First-principles data

[r2SCAN meta-GGA] La4O4Se3 (space group Amm2) (remark: without LO-TO splitting): highest-frequency Γ mode without LO–TO splitting = 471 cm^-1
[r2SCAN meta-GGA] lead magnesium chloride PbMg2Cl6 (space group #162) (remark: without LO-TO splitting): highest-frequency Γ mode without LO–TO splitting = 285 cm^-1